Calculated properties

Task: estimate the r2SCAN-D4//ωB97X-D3(BJ) result for the gas-phase DEA reaction ZrHF + e⁻ → ZrF⁻ + H (remark: not checked against measurements).
Answer: thermodynamic threshold energy at 0 K 2.23 eV